HSE06 hybrid DFT run on CsRb2SbF6 in #146 (remark: doubtful: it includes the strain energy of another functional's geometry) finished: enthalpy of mixing ΔH_mix from the R3 end members Rb3SbF6 and Cs3SbF6 = 3.073 meV/atom